Calculated properties

- uncovered (111) face of iridium, Si atom (bonded to H and 3 Cl, and to Ir of the surface) of intact adsorbed SiHCl3, areal coverage of 0.98 per square nanometer: r²SCAN ΔSCF on r²SCAN+rVV10 geometries (remark: not checked against measurements; partly dissociated, with a bond stretched by over 18%; at best metastable, as a reacted form is lower) E_B(Si 2p3/2) + φ(adsorbate-free surface) − E_B(Si 2p3/2 of gaseous SiHCl3, site bonded to H and 3 Cl) -3.05 eV, initial-state part of the Si 2p3/2 shift (relative to Si bonded to H and 3 Cl in gaseous SiHCl3, after adding the adsorbate-free surface's work function) -0.12 eV, final-state (screening) part of the Si 2p3/2 shift (relative to Si bonded to H and 3 Cl in gaseous SiHCl3, after adding the adsorbate-free surface's work function) -2.93 eV